Calculated properties

Crystal & Case & Theory & Remark & Free-surface segregation energy from its most stable form, off the lattice sites beside an empty Co site, in bulk CoSi2 (negative if bound) (solute left where the cleavage finds it) [eV] \\
\hline
Mo substituting for Co at the Σ11 (113)[1-10] symmetric tilt grain boundary in fluorite CoSi2 & one solute atom per 0.94 nm² & r²SCAN & not checked against measurements; the fracture surfaces are metastable; the host has moments that may be an artifact & -1.45 \\